Crystal  Space group  Case  Method  Result
BiPt<sub>2</sub>Sc<sub>5</sub>  I4/mcm  -  DFT (r2SCAN)  magnetic moment per atom 0.00 μB/atom
BaTm2NiO5  Immm  (110) surface  r²SCAN+U  surface energy γ 1.04 J/m2